compound  space group  case  method  remark  result
Y2ZnIn  Fm-3m  (110) surface, 12.8 Å film  TM  doubtful  density of electronic states g(E) within roughly 0.2 eV on either side of the Fermi level 0.993 states/eV per atom
Y₃Te₂S₂  C2/m, #12  -  OFR2  -  density of electronic states g(E) within roughly 0.2 eV on either side of the Fermi level 0.269 states/eV per atom
ScIrGa  P-62m  (10-10) surface, 18.2 Å film  TASK  -  density of electronic states g(E) within roughly 0.2 eV on either side of the Fermi level 0.542 states/eV per atom
Fe₃Pt₄Ni₂ (100)  C2/m, #12  thickness t = 3.9 Å  r2SCAN+rVV10  -  density of electronic states g(E) within roughly 0.2 eV on either side of the Fermi level 0.698 states/eV per atom; spin polarization near the Fermi level -57.62 %
SrRh₂As₂ (001)  P2₁/c, #14  thickness t = 16.7 Å  r²SCAN  -  density of electronic states g(E) within roughly 0.2 eV on either side of the Fermi level 0.360 states/eV per atom
PtV₂Te₆  C2/m, #12  -  HLE17  -  density of electronic states g(E) within roughly 0.2 eV on either side of the Fermi level 0.496 states/eV per atom; spin polarization near the Fermi level 19.41 %; maximum site-projected spin moment 2.332 Bohr magnetons
Ir2Rh  Immm  (001) surface, 8.1 Å film  LDA  -  density of electronic states g(E) within roughly 0.2 eV on either side of the Fermi level 1.383 states/eV per atom
SrIrRh₂Ga₄  R3̄m, #166  -  HISS  -  density of electronic states g(E) within roughly 0.2 eV on either side of the Fermi level 0.318 states/eV per atom
CsCl-type AlY (110)  -  thickness t = 10.1 Å  LDA  -  density of electronic states g(E) within roughly 0.2 eV on either side of the Fermi level 0.603 states/eV per atom
Ru3PtGeSi3  -  (110) film, about 11 Å thick, with Ga for the outermost Si  HSE06  -  density of electronic states g(E) within roughly 0.2 eV on either side of the Fermi level 0.260 states/eV per atom
Fe₃Ir₈  -  slab model of the (100) surface, t_film ≈ 8 Å, surface ∥ parent {510}_cubic, outermost Ir → Co  PBEsol  -  density of electronic states g(E) within roughly 0.2 eV on either side of the Fermi level 1.290 states/eV per atom; spin polarization near the Fermi level -3.27 %; maximum site-projected spin moment 2.694 Bohr magnetons
V₂IrC  -  slab model of the (112̄0) surface, thickness ≈ 7 Å, indices referred to the ordered cell, Cu substituted for the outermost Ir  r²SCAN  -  density of electronic states g(E) within roughly 0.2 eV on either side of the Fermi level 0.759 states/eV per atom